crystal, space group, method, result
Bi2CaCu, "P4/nmm, no. 129", r²SCAN+rVV10, Ca 3d projected DOS at the Fermi level (states/eV per Ca atom) 0.26; Cu 3d projected DOS at the Fermi level (states/eV per Cu atom) 0.14; Bi 6s projected DOS at the Fermi level (states/eV per Bi atom) 0.019; Bi 6p projected DOS at the Fermi level (states/eV per Bi atom) 0.52
Mo2Co21B6, Fm-3m, r²SCAN, Mo 4d projected DOS at the Fermi level (states/eV per Mo atom) 0.51; Co 3d projected DOS at the Fermi level (states/eV per Co atom) 0.87; B 2p projected DOS at the Fermi level (states/eV per B atom) 0.14
CaSrZn4, "Imm2, no. 44", r²SCAN, Sr 4d projected DOS at the Fermi level (states/eV per Sr atom) 0.80; Ca 3d projected DOS at the Fermi level (states/eV per Ca atom) 0.56; Zn 3d projected DOS at the Fermi level (states/eV per Zn atom) 0.005
Ag3Au6Zn, P21/m, r²SCAN, Ag 4d projected DOS at the Fermi level (states/eV per Ag atom) 0.043; Au 5d projected DOS at the Fermi level (states/eV per Au atom) 0.087; Zn 3d projected DOS at the Fermi level (states/eV per Zn atom) 0.005
Nb3Sn2Ti3, "Pmm2, no. 25", r²SCAN, Ti 3d projected DOS at the Fermi level (states/eV per Ti atom) 1.34; Nb 4d projected DOS at the Fermi level (states/eV per Nb atom) 1.19; Sn 5s projected DOS at the Fermi level (states/eV per Sn atom) 0.022; Sn 5p projected DOS at the Fermi level (states/eV per Sn atom) 0.24
Se4SnZr, "Pmn21, no. 31", r²SCAN+rVV10, Zr 4d projected DOS at the Fermi level (states/eV per Zr atom) 0.099; Sn 5s projected DOS at the Fermi level (states/eV per Sn atom) 0.086; Sn 5p projected DOS at the Fermi level (states/eV per Sn atom) 0.007; Se 4p projected DOS at the Fermi level (states/eV per Se atom) 0.18
Ni6Pt2Sb, "P-1, no. 2", r²SCAN, Ni 3d projected DOS at the Fermi level (states/eV per Ni atom) 1.12; Pt 5d projected DOS at the Fermi level (states/eV per Pt atom) 0.67; Sb 5s projected DOS at the Fermi level (states/eV per Sb atom) 0.060; Sb 5p projected DOS at the Fermi level (states/eV per Sb atom) 0.25
CoGaIrTi, "F-43m, no. 216", r²SCAN, Ti 3d projected DOS at the Fermi level (states/eV per Ti atom) 0.41; Co 3d projected DOS at the Fermi level (states/eV per Co atom) 0.29; Ir 5d projected DOS at the Fermi level (states/eV per Ir atom) 0.22; Ga 4s projected DOS at the Fermi level (states/eV per Ga atom) 0.019; Ga 4p projected DOS at the Fermi level (states/eV per Ga atom) 0.18